- lanthanum rhodium phosphide (LaRh$_{2}$P$_{2}$) [I4/mmm], (100) face, t$_{film}$ = 6.2 Å: HSE06 hybrid DFT computed bandgap energy 0.00 eV
- intermetallic Pt$_{5}$PdCu$_{6}$ [P2/m]: r2SCAN meta-GGA computed bandgap energy 0.00 eV
- tantalum niobium tungsten silicide (TaNbWSi$_{6}$) [Fmm2], (100) face, t$_{film}$ = 6.9 Å: HSE06 hybrid DFT computed bandgap energy 0.00 eV
- BaPtGa3 [I4mm], (100) surface, 13.4 Å film: HSE06 hybrid DFT computed bandgap energy 0.00 eV
- intermetallic Mg$_{5}$PdAg$_{4}$ [P4/mmm]: HSE06 hybrid DFT computed bandgap energy 0.00 eV
- intermetallic Pd$_{3}$ZnIn$_{2}$ [P4/mmm], (101) face, t$_{film}$ = 12.0 Å: DFT (PBEsol) computed bandgap energy 0.00 eV
- Al2 As2 In1 Sb1 [I$\bar{4}$m2], (100) face, t$_{film}$ = 4.2 Å: DFT (PBEsol) computed bandgap energy 1.39 eV
- Pb3 Se2 Te1 [P$\bar{3}$m1], (11$\bar{2}$0) face, t$_{film}$ = 6.6 Å: DFT (PBEsol) computed bandgap energy 0.00 eV